Calculated properties

When trigonal Be5CdS4Te2 (P3m1, trigonal) is calculated with SevenNet-0 (machine-learned potential), the arithmetic mean of the Voigt and Reuss shear moduli is 17.10 GPa, the modulus of elasticity (Hill average) is 46.95 GPa, the elastic tensor component C11 is 86.18 GPa, the elastic tensor component C12 is 42.85 GPa, the elastic tensor component C13 is 43.80 GPa and the elastic tensor component C33 is 129.6 GPa.
When monoclinic ScCrCu2O4 (C2/m, monoclinic) is calculated with DFT-r2SCAN, the arithmetic mean of the Voigt and Reuss shear moduli is 54.52 GPa, the modulus of elasticity (Hill average) is 147.0 GPa, the frequency of the highest optical mode at Γ in the computed cell is 746.1 cm-1, the maximum local spin moment is 2.624 μB, the VRH Poisson's ratio is 0.348 and the speed of sound (longitudinal, polycrystalline) is 6.794 km/s.
When Hg3ZnSe4 (I-42m) is calculated with GAM, the arithmetic mean of the Voigt and Reuss shear moduli is 15.17 GPa, the modulus of elasticity (Hill average) is 39.97 GPa, the elastic tensor component C11 is 48.50 GPa, the elastic tensor component C12 is 30.38 GPa, the elastic tensor component C13 is 30.33 GPa and the elastic tensor component C33 is 48.44 GPa.
When LaYPt2 (Amm2) is calculated with MACE-MPA-0 (machine-learned potential), the arithmetic mean of the Voigt and Reuss shear moduli is 26.89 GPa, the modulus of elasticity (Hill average) is 73.15 GPa, the VRH Poisson's ratio is 0.360, the speed of sound (longitudinal, polycrystalline) is 3.399 km/s, the vt (polycrystal) is 1.588 km/s and the Debye temperature from elastic wave velocities is 184.4 K.
We ran MACE-MPA-0 (machine-learned potential) on tetragonal Cu3Ag2Ta (P4mm, tetragonal) and found that its arithmetic mean of the Voigt and Reuss shear moduli is 36.55 GPa, its modulus of elasticity (Hill average) is 99.04 GPa, its elastic tensor component C11 is 165.1 GPa, its elastic tensor component C12 is 77.80 GPa, its elastic tensor component C13 is 102.5 GPa and its elastic tensor component C33 is 128.8 GPa.
We ran BEEF-vdW on HfZrTiSe6 (P312) and found that its arithmetic mean of the Voigt and Reuss shear moduli is 14.05 GPa, its modulus of elasticity (Hill average) is 34.30 GPa, its frequency of the highest optical mode at Γ in the computed cell is 247.1 cm-1, its mixing energy relative to HfTi2Se6 and HfZr2Se6 in the P-31m structure is 7.238 meV atom⁻¹ and its VRH Poisson's ratio is 0.221.
We ran PET-OMAD-S (machine-learned potential) on RbLiHgTe2 (I-4m2) and found that its arithmetic mean of the Voigt and Reuss shear moduli is 9.22 GPa, its modulus of elasticity (Hill average) is 23.97 GPa, its elastic tensor component C11 is 43.01 GPa, its elastic tensor component C12 is 7.95 GPa, its elastic tensor component C13 is 12.39 GPa and its elastic tensor component C33 is 29.65 GPa.
We ran SevenNet-0 (machine-learned potential) on cubic Ru4V3Zr (Im-3m, cubic) and found that its arithmetic mean of the Voigt and Reuss shear moduli is 36.68 GPa, its modulus of elasticity (Hill average) is 103.9 GPa, its frequency of the highest optical mode at Γ in the computed cell is 216.2 cm-1, its mixing energy relative to VRu and ZrRu in the Pm-3m structure is 87.66 meV atom⁻¹, its VRH Poisson's ratio is 0.417 and its speed of sound (longitudinal, polycrystalline) is 5.310 km/s.
We ran PET-OMAD-S (machine-learned potential) on Mg2CdZnTe4 (Amm2) and found that its arithmetic mean of the Voigt and Reuss shear moduli is 13.61 GPa, its modulus of elasticity (Hill average) is 36.53 GPa, its VRH Poisson's ratio is 0.342, its speed of sound (longitudinal, polycrystalline) is 3.456 km/s, its vt (polycrystal) is 1.692 km/s and its Debye temperature from elastic wave velocities is 177.9 K.
We ran PET-OMat-S (machine-learned potential) on rhombohedral PdTi2N (R-3m, rhombohedral) and found that its arithmetic mean of the Voigt and Reuss shear moduli is 82.24 GPa, its modulus of elasticity (Hill average) is 213.3 GPa, its elastic tensor component C11 is 309.3 GPa, its elastic tensor component C12 is 83.70 GPa, its elastic tensor component C13 is 104.7 GPa and its elastic tensor component C33 is 380.6 GPa.
When monoclinic Ac4SeS3Te2 (Cm, monoclinic) is calculated with MACE-MPA-0+D3(BJ) (machine-learned potential), the arithmetic mean of the Voigt and Reuss shear moduli is 23.15 GPa, the modulus of elasticity (Hill average) is 61.37 GPa, the frequency of the highest optical mode at Γ in the computed cell is 252.2 cm-1, the mixing energy relative to Ac2S2Te and Ac2Se2Te in the P-3m1 structure is 5.714 meV atom⁻¹, the vt (polycrystal) is 1.823 km/s and the Debye temperature from elastic wave velocities is 191.8 K.
When CaMgIn (I4/mmm) is calculated with PET-OMat-S (machine-learned potential), the arithmetic mean of the Voigt and Reuss shear moduli is 17.11 GPa, the modulus of elasticity (Hill average) is 43.49 GPa, the elastic tensor component C11 is 41.73 GPa, the elastic tensor component C12 is 26.84 GPa, the elastic tensor component C13 is 23.14 GPa and the elastic tensor component C33 is 55.89 GPa.
We ran GFN1-xTB (tight binding) on orthorhombic AlGa3SbAs3 (Pmm2, orthorhombic) and found that its arithmetic mean of the Voigt and Reuss shear moduli is 26.83 GPa, its modulus of elasticity (Hill average) is 69.84 GPa, its VRH Poisson's ratio is 0.302, its empirical Vickers hardness estimate is 4.051 GPa, its speed of sound (longitudinal, polycrystalline) is 4.376 km/s and its vt (polycrystal) is 2.332 km/s.
We ran PET-MAD-S 1.6 (machine-learned potential) on tetragonal Al2Au3Sc (P4/mmm, tetragonal) and found that its arithmetic mean of the Voigt and Reuss shear moduli is 24.24 GPa, its modulus of elasticity (Hill average) is 67.80 GPa, its elastic tensor component C11 is 121.5 GPa, its elastic tensor component C12 is 100.5 GPa, its elastic tensor component C13 is 98.33 GPa and its elastic tensor component C33 is 179.9 GPa.
When MgAs2O6 (P-31m) is calculated with DFT-PBEsol, the arithmetic mean of the Voigt and Reuss shear moduli is 82.12 GPa, the modulus of elasticity (Hill average) is 206.4 GPa, the elastic tensor component C11 is 351.8 GPa, the elastic tensor component C12 is 135.5 GPa and the elastic tensor component C13 is 53.26 GPa.
When LaHgPO (P4/nmm) is calculated with MACE-MPA-0 (machine-learned potential), the arithmetic mean of the Voigt and Reuss shear moduli is 25.88 GPa, the modulus of elasticity (Hill average) is 69.76 GPa, the elastic tensor component C11 is 144.5 GPa, the elastic tensor component C12 is 57.02 GPa, the elastic tensor component C13 is 52.94 GPa and the elastic tensor component C33 is 90.95 GPa.
When AgInSnO4 (I-4) is calculated with DFT-PBEsol, the arithmetic mean of the Voigt and Reuss shear moduli is 6.88 GPa, the modulus of elasticity (Hill average) is 19.70 GPa, the elastic tensor component C11 is 59.60 GPa, the elastic tensor component C12 is 54.51 GPa, the elastic tensor component C13 is 47.49 GPa and the elastic tensor component C33 is 45.72 GPa.
We ran DFT-PBEsol on RbZnSbI6 (P312) and found that its arithmetic mean of the Voigt and Reuss shear moduli is 4.09 GPa, its modulus of elasticity (Hill average) is 10.90 GPa, its elastic tensor component C11 is 22.82 GPa, its elastic tensor component C12 is 11.44 GPa and its elastic tensor component C13 is 8.41 GPa.
When tetragonal Ru2TaZr (P4/mmm, tetragonal) is calculated with SevenNet-0 (machine-learned potential), the arithmetic mean of the Voigt and Reuss shear moduli is 20.14 GPa, the modulus of elasticity (Hill average) is 58.14 GPa, the elastic tensor component C11 is 209.4 GPa, the elastic tensor component C12 is 184.2 GPa, the elastic tensor component C13 is 151.8 GPa and the elastic tensor component C33 is 172.8 GPa.
We ran PET-OMAD-S (machine-learned potential) on cubic InAgMg (F-43m, cubic) and found that its arithmetic mean of the Voigt and Reuss shear moduli is 13.42 GPa, its modulus of elasticity (Hill average) is 37.24 GPa, its elastic tensor component C11 is 70.73 GPa, its elastic tensor component C12 is 47.72 GPa, its elastic tensor component C44 is 14.86 GPa and its VRH Poisson's ratio is 0.388.
When monoclinic Bi3SbSe4Te2 (Cm, monoclinic) is calculated with PET-OMAD-S+D3(BJ) (machine-learned potential), the arithmetic mean of the Voigt and Reuss shear moduli is 19.67 GPa, the modulus of elasticity (Hill average) is 51.64 GPa, the frequency of the highest optical mode at Γ in the computed cell is 176.6 cm-1, the mixing energy relative to Sb2Se2Te and Bi2Se2Te in the R3m structure is 2.628 meV atom⁻¹ and the VRH Poisson's ratio is 0.313.
When cubic InPd4Sr (F-43m, cubic) is calculated with PET-OMat-S (machine-learned potential), the arithmetic mean of the Voigt and Reuss shear moduli is 29.96 GPa, the modulus of elasticity (Hill average) is 81.47 GPa, the elastic tensor component C11 is 130.2 GPa, the elastic tensor component C12 is 79.77 GPa, the elastic tensor component C44 is 33.64 GPa and the VRH Poisson's ratio is 0.359.
When tetragonal anhydrous calcium sulfate (CaSO4) (I41/amd, tetragonal) is calculated with DFT-r2SCAN, the arithmetic mean of the Voigt and Reuss shear moduli is 38.51 GPa, the modulus of elasticity (Hill average) is 100.1 GPa, the elastic tensor component C11 is 157.4 GPa, the elastic tensor component C12 is 12.92 GPa and the elastic tensor component C13 is 51.87 GPa. In the lab, CaSO4 (anhydrite, Cmcm) shows a shear modulus of 29.1 GPa (isotropic polycrystalline average) and a Young's modulus of 79 GPa.
We ran PET-MAD-S 1.6 (machine-learned potential) on cubic RbCs2PF6 (Fm-3m, cubic) and found that its arithmetic mean of the Voigt and Reuss shear moduli is 14.51 GPa, its modulus of elasticity (Hill average) is 38.20 GPa, its elastic tensor component C11 is 67.68 GPa, its elastic tensor component C12 is 18.26 GPa, its elastic tensor component C44 is 10.00 GPa and its VRH Poisson's ratio is 0.317.
When trigonal TiMoSiC3 (P3m1, trigonal) is calculated with MACE-MPA-0 (machine-learned potential) (remark: doubtful: the cell is unstable against strain in DFT), the arithmetic mean of the Voigt and Reuss shear moduli is 53.15 GPa, the modulus of elasticity (Hill average) is 143.2 GPa, the elastic tensor component C11 is 258.4 GPa, the elastic tensor component C12 is 117.3 GPa, the elastic tensor component C13 is 91.32 GPa and the elastic tensor component C33 is 285.2 GPa.
We ran DFT-PBEsol on monoclinic KRbAs2F8 (C2, monoclinic) and found that its arithmetic mean of the Voigt and Reuss shear moduli is 5.70 GPa, its modulus of elasticity (Hill average) is 15.26 GPa, its frequency of the highest optical mode at Γ in the computed cell is 626.5 cm-1, its mixing energy relative to KAsF4 and RbAsF4 in the C2 structure is 0.220 meV atom⁻¹, its VRH Poisson's ratio is 0.339 and its speed of sound (longitudinal, polycrystalline) is 2.680 km/s.
When Ta2Nb3VN6 (P-6m2) is calculated with PET-OMat-S (machine-learned potential), the arithmetic mean of the Voigt and Reuss shear moduli is 163.2 GPa, the modulus of elasticity (Hill average) is 419.4 GPa, the elastic tensor component C11 is 551.2 GPa, the elastic tensor component C12 is 217.7 GPa, the elastic tensor component C13 is 195.6 GPa and the elastic tensor component C33 is 610.5 GPa.
We ran PET-OMAD-S (machine-learned potential) on cubic platinum disulphide (PtS2) (Fd-3m, cubic) and found that its arithmetic mean of the Voigt and Reuss shear moduli is 24.41 GPa, its modulus of elasticity (Hill average) is 61.92 GPa, its elastic tensor component C11 is 68.48 GPa, its elastic tensor component C12 is 32.63 GPa, its elastic tensor component C44 is 30.02 GPa and its VRH Poisson's ratio is 0.269.
We ran PET-OMat-S (machine-learned potential) on tetragonal CoHfGe2 (P4/nmm, tetragonal) and found that its arithmetic mean of the Voigt and Reuss shear moduli is 76.54 GPa, its modulus of elasticity (Hill average) is 192.3 GPa, its elastic tensor component C11 is 215.0 GPa, its elastic tensor component C12 is 83.74 GPa, its elastic tensor component C13 is 100.0 GPa and its elastic tensor component C33 is 185.6 GPa.
We ran SevenNet-l3i5 (machine-learned potential) on Mo4Cr (I4/m) and found that its arithmetic mean of the Voigt and Reuss shear moduli is 39.19 GPa, its modulus of elasticity (Hill average) is 111.4 GPa, its elastic tensor component C11 is 285.8 GPa, its elastic tensor component C12 is 211.0 GPa, its elastic tensor component C13 is 202.8 GPa and its elastic tensor component C33 is 314.6 GPa.
When Rb2FeBr4 (I4/mmm) is calculated with MACE-MPA-0 (machine-learned potential) (remark: not the ground state), the arithmetic mean of the Voigt and Reuss shear moduli is 7.71 GPa, the modulus of elasticity (Hill average) is 19.85 GPa, the elastic tensor component C11 is 26.95 GPa, the elastic tensor component C12 is 8.67 GPa, the elastic tensor component C13 is 10.51 GPa and the elastic tensor component C33 is 26.78 GPa.
We ran PET-OMAD-S (machine-learned potential) on tetragonal SnAlRe (P4/nmm, tetragonal) and found that its arithmetic mean of the Voigt and Reuss shear moduli is 103.4 GPa, its modulus of elasticity (Hill average) is 255.4 GPa, its elastic tensor component C11 is 278.6 GPa, its elastic tensor component C12 is 114.0 GPa, its elastic tensor component C13 is 109.2 GPa and its elastic tensor component C33 is 231.6 GPa.